DFT results

| compound | space group | method | result |
|---|---|---|---|
| SrH2F4 | Fddd | PBEsol | calculated smallest direct gap 7.414 eV |
| orthorhombic La₄MnPdN₄ | No. 65 | SevenNet-0 (machine-learned potential) | lowest optical phonon at the zone centre (negative if imaginary) 19.15 cm⁻¹ |